Calculated properties

PrNi2Si2(103) [I4/mmm, tetragonal] by r2SCAN => r2SCAN molecular adsorption energy of NH3 -0.84 eV